Formula & Symmetry & Functional & Result \\
\hline
Hg4SSe3 & Pm & Stillinger-Weber (force field) & VRH shear modulus G 20.02 GPa; E$_{Hill}$ 53.59 GPa; Poisson's ratio (Hill) 0.339; polycrystalline P-wave velocity 3.176 km s⁻¹; transverse wave speed c$_T$ in a polycrystalline solid 1.569 km s⁻¹; elastic Debye temperature θ$_D$ 174.1 K \\
IrCuAl5 & Cm & SevenNet-l3i5 (machine-learned potential) & VRH shear modulus G 37.68 GPa; E$_{Hill}$ 102.1 GPa; Poisson's ratio (Hill) 0.354; polycrystalline P-wave velocity 5.214 km s⁻¹; transverse wave speed c$_T$ in a polycrystalline solid 2.476 km s⁻¹; elastic Debye temperature θ$_D$ 335.7 K \\
KSbO$_2$S & P4mm & PET-OMat-S (machine-learned potential) & VRH shear modulus G 30.76 GPa; E$_{Hill}$ 77.71 GPa; C$_{11}$ 118.4 GPa; C$_{12}$ 65.91 GPa; C$_{13}$ 29.58 GPa; C$_{33}$ 57.53 GPa \\
In$_5$PAs$_3$Sb & R3m & SevenNet-l3i5 (machine-learned potential) & VRH shear modulus G 20.38 GPa; E$_{Hill}$ 53.09 GPa; C$_{11}$ 73.51 GPa; C$_{12}$ 31.24 GPa; C$_{13}$ 28.27 GPa; C$_{33}$ 81.68 GPa \\